At the CCSD(T)//ωB97X-D3(BJ) level, the V⁻ + F channel of DEA to gaseous VF (remark: not checked against measurements) shows a thermochemical threshold at 0 K of 5.19 eV.